First-principles data

Crystal  Case  Functional  Remark  Result
SiH₃(NiPr₂) on clean α-Al₂O₃(0001)  non-dissociative adsorption, θ = 0.73 nm⁻²  r²SCAN+rVV10  not checked against measurements; at best metastable, as a reacted form is lower in r2SCAN+rVV10  binding energy to the surface (negative if bound) -1.92 eV
ZrCl4 adsorbed on α-cristobalite SiO2(101) with 4.9 F per nm²  coverage 0.61 per nm², intact  rev-vdW-DF2//r²SCAN+rVV10  not checked against measurements  binding energy to the surface (negative if bound) -0.34 eV
SiH₃CH₂CHCH₂ on Si-terminated RhSi(011) in the MnP structure, indexed with b < a < c  -  optB88-vdW//rev-vdW-DF2  the same calculation in rev-vdW-DF2 missed its lab check  ΔE_ads (negative for stable adsorption) -1.11 eV; formation energy referenced to gas-phase CH₄, SiH₄ and H₂ 1.89 eV
nitrogen adatom on silicon (110) whose top-layer atoms each carry one hydrogen atom  0.80 adsorbates per nm²  RPBE-D3//r²SCAN+rVV10  not checked against measurements; at best metastable, as a reacted form is lower in r2SCAN+rVV10; a bond of the surface opens  binding energy to the surface (negative if bound) -3.99 eV; E_ads (vs. ½ N₂) 1.06 eV
N₂ adsorption on isolated single-layer h-BN without a substrate  non-dissociative adsorption, θ = 0.74 nm⁻²  RPBE-D3//r²SCAN+rVV10  not checked against measurements  binding energy to the surface (negative if bound) -0.11 eV
MoOI2 adsorbed on Mo(110)  -  optB88-vdW//rev-vdW-DF2  the same calculation in rev-vdW-DF2 missed its lab check; some starts fell apart, so it may be short-lived  ΔE_ads (negative for stable adsorption) -6.12 eV; formation energy w.r.t. Mo(s) + HI(g) + H₂O(g) + H₂(g) -5.46 eV
SiCl₂I₂* on Si-terminated Mo₃Si(110)  -  r²SCAN+rVV10//rev-vdW-DF2  the same calculation in rev-vdW-DF2 missed its lab check  ΔE_ads (negative for stable adsorption) -2.05 eV; E_f (vs. HCl(g), SiH₄(g), HI(g), H₂(g)) -5.04 eV
SiH2(NEt2)2 adsorbed on hydroxylated rutile SnO2(110), with 4.7 terminal OH and 4.7 bridging OH per nm²  non-dissociative adsorption, θ = 0.58 nm⁻²  rev-vdW-DF2//r²SCAN+rVV10  not checked against measurements; the gap nearly closes, so it's sensitive to the cell and method; depends on the slab's thickness; at best metastable, as a reacted form is lower in r2SCAN+rVV10  binding energy to the surface (negative if bound) -0.77 eV